Task: estimate the r2SCAN+U result for NiSnF<sub>6</sub> [R-3, No. 148].
Answer: density 4.68 g/cm3 and energy above the convex hull of competing phases -72 meV per atom

Task: estimate the r2SCAN result for MnPt [Imma].
Answer: density 14.11 g/cm3, energy above the convex hull of competing phases 25 meV per atom, cohesive energy 5.19 eV per atom and density of states at the Fermi level 0.17 per eV per atom

Q: What does r2SCAN give for CsRbZrF6 [R3]?
A: The density is 3.30 g/cm3, the energy above the convex hull of competing phases is 41 meV per atom and the cohesive energy is 5.02 eV per atom.

Task: estimate the r2SCAN result for Ti<sub>2</sub>Co<sub>3</sub>Ni<sub>3</sub> [P6<sub>3</sub>/mmc, No. 194].
Answer: density 8.11 g/cm3, energy above the convex hull of competing phases 33 meV per atom, cohesive energy 4.99 eV per atom and density of states at the Fermi level 0.54 per eV per atom

Q: What does r2SCAN+D4 give for PNH3Cl3 [Cm]?
A: The density is 1.93 g/cm3 and the energy above the convex hull of competing phases is 107 meV per atom.

Q: What does r2SCAN give for Cs<sub>2</sub>OsO<sub>4</sub> [P6<sub>3</sub>/mcm, No. 193]?
A: The density is 6.07 g/cm3, the energy above the convex hull of competing phases is -16 meV per atom and the cohesive energy is 4.52 eV per atom.

Task: estimate the r2SCAN result for Gd<sub>2</sub>CuBi<sub>2</sub> [P6<sub>3</sub>mc, No. 186].
Answer: density 9.77 g/cm3, energy above the convex hull of competing phases 131 meV per atom, cohesive energy 4.04 eV per atom and density of states at the Fermi level 0.32 per eV per atom

Q: What does r2SCAN give for Sr<sub>3</sub>SiO<sub>5</sub> [I4/mcm, No. 140]?
A: The density is 4.83 g/cm3 and the cohesive energy is 5.91 eV per atom.

Task: estimate the r2SCAN result for RbEuAu<sub>3</sub> [Imm2, No. 44].
Answer: density 10.23 g/cm3, energy above the convex hull of competing phases 144 meV per atom, cohesive energy 3.11 eV per atom and density of states at the Fermi level 0.41 per eV per atom

Task: estimate the PBE result for Li2Mn3S4 [I-42m].
Answer: density 2.89 g/cm3 and cohesive energy 3.92 eV per atom

Q: What does PBE give for GdB<sub>12</sub> [Fm-3m, No. 225]?
A: The density is 4.50 g/cm3, the energy above the convex hull of competing phases is 3 meV per atom, the cohesive energy is 6.30 eV per atom and the density of states at the Fermi level is 0.09 per eV per atom.
Experiment gives it a density of 4.475 g/cm³ (cubic, theoretical density).

Q: What does PBE give for LaRhS<sub>3</sub> [Pnma, No. 62]?
A: The density is 5.60 g/cm3, the energy above the convex hull of competing phases is 89 meV per atom and the cohesive energy is 5.09 eV per atom.

Task: estimate the r2SCAN result for Na3GaTeO6 [C2].
Answer: density 4.71 g/cm3, energy above the convex hull of competing phases 33 meV per atom and cohesive energy 4.03 eV per atom

Task: estimate the r2SCAN+rVV10 result for NbBr<sub>4</sub> [Cmce, No. 64].
Answer: density 4.83 g/cm3, energy above the convex hull of competing phases 30 meV per atom and cohesive energy 3.57 eV per atom
Measurements on NbBr4 (phase not stated) find a density of 4.72 g/cm³.

Q: What does rev-vdW-DF2 give for Y<sub>2</sub>Zr<sub>4</sub>CN<sub>2</sub> [P-3m1, No. 164]?
A: The density is 6.05 g/cm3, the energy above the convex hull of competing phases is 89 meV per atom and the density of states at the Fermi level is 0.71 per eV per atom.

Task: estimate the r2SCAN+rVV10 result for SnF<sub>4</sub> [I4/mmm, No. 139].
Answer: density 5.11 g/cm3, energy above the convex hull of competing phases -556 meV per atom and cohesive energy 4.08 eV per atom
In experiments on it, the density is 4.78 g/cm³ (tetragonal) and the cohesive energy is 3.69 eV per atom (heats of formation).

Q: What does r2SCAN give for TmMgCu<sub>4</sub> [F-43m, No. 216]?
A: The density is 8.26 g/cm3, the energy above the convex hull of competing phases is -37 meV per atom and the density of states at the Fermi level is 0.41 per eV per atom.

Q: What does r2SCAN give for TiFeSi [P-62m, No. 189] (spin polarisation off)?
A: The density is 5.72 g/cm3, the cohesive energy is 5.22 eV per atom and the density of states at the Fermi level is 0.669 per eV per atom.
In the lab, TiFeSi (ordered Fe2P-type superstructure, orthorhombic, Ima2) shows a density of 5.51 g/cm³ (X-ray density).

Q: What does r2SCAN+rVV10 give for AgF<sub>2</sub> [Immm, No. 71]?
A: The density is 5.93 g/cm3, the energy above the convex hull of competing phases is 49 meV per atom and the cohesive energy is 2.94 eV per atom.
Experiment gives AgF2 (Pbca) a density of 5.942 g/cm³ (293 K).

Task: estimate the r2SCAN result for Li<sub>5</sub>Mn<sub>3</sub>O<sub>8</sub> [P1, No. 1].
Answer: density 4.08 g/cm3, energy above the convex hull of competing phases 23 meV per atom and cohesive energy 4.74 eV per atom

Task: estimate the r2SCAN+U+rVV10 result for RbFeCl4 [R3].
Answer: density 3.04 g/cm3 and energy above the convex hull of competing phases 52 meV per atom

Task: estimate the r2SCAN result for LuPdP [Pnma, No. 62].
Answer: density 10.17 g/cm3, cohesive energy 5.28 eV per atom and density of states at the Fermi level 0.03 per eV per atom

Q: What does r2SCAN+rVV10 give for Ag3SbS3 [R3]?
A: The density is 5.44 g/cm3 and the cohesive energy is 3.08 eV per atom.
Measurements on Ag3SbS3 (R3c) find a density of 5.85 g/cm³.

Q: What does r2SCAN give for Pd<sub>5</sub>Cl<sub>14</sub> [C2/m, No. 12]?
A: The density is 3.72 g/cm3, the energy above the convex hull of competing phases is 43 meV per atom and the cohesive energy is 2.60 eV per atom.

Q: What does PBE give for TaSb<sub>2</sub> [C2/m, No. 12]?
A: The density is 10.21 g/cm3, the cohesive energy is 4.65 eV per atom and the density of states at the Fermi level is 0.13 per eV per atom.

Q: What does r2SCAN+rVV10 give for K<sub>5</sub>As<sub>4</sub> [C2/m, No. 12]?
A: The density is 2.91 g/cm3, the energy above the convex hull of competing phases is -13 meV per atom, the cohesive energy is 2.46 eV per atom and the density of states at the Fermi level is 0.20 per eV per atom.

Q: What does r2SCAN give for RaBaHf<sub>2</sub>O<sub>6</sub> [Fm-3m, No. 225]?
A: The density is 9.16 g/cm3, the energy above the convex hull of competing phases is 2 meV per atom and the cohesive energy is 6.94 eV per atom.

Q: What does r2SCAN+rVV10 give for K<sub>3</sub>LuBr<sub>6</sub> [R3, No. 146]?
A: The density is 3.55 g/cm3, the energy above the convex hull of competing phases is 32 meV per atom and the cohesive energy is 3.64 eV per atom.

Q: What does r2SCAN+U give for RbCoO2 [C222]?
A: The density is 4.11 g/cm3.
Measurements on RbCoO2 (orthorhombic, Pbca) find a density of 4.46 g/cm³ (powder, directly measured, not X-ray density).

Q: What does r2SCAN+rVV10 give for Eu2TeCl2 [P-3m1]?
A: The density is 5.51 g/cm3, the energy above the convex hull of competing phases is 28 meV per atom and the cohesive energy is 4.45 eV per atom.

Task: estimate the r2SCAN result for Tl<sub>2</sub>Hf(BO<sub>3</sub>)<sub>2</sub> [R-3m, No. 166].
Answer: density 7.40 g/cm3 and cohesive energy 6.11 eV per atom

Q: What does r2SCAN+D4 give for NO<sub>3</sub> [Fmmm, No. 69] (spin polarisation off)?
A: The density is 1.68 g/cm3.